DFT results

Compound & Case & Method & Remark & Initial-state In 1s binding energy relative to the average for indium in the defect-free film [eV] & In 1s binding energy shift in the initial-state approximation, relative to the same atom without the defect [eV] \\
\hline
non-crystalline InGaZnO4 & In atom (bonded to 6 O; 2.54 Å from the defect) at interstitial H (charge +1; as a hydroxyl; nearest metals Zn at 2.3 Å, Zn at 2.4 Å, Zn at 2.5 Å, In at 2.5 Å and In at 2.7 Å) & r²SCAN & not checked against measurements; a learned potential made the glass; without the cell's charged background, about 0.2 eV higher per unit of positive charge; with the core hole its sign may differ & -0.01 & 0.07 \\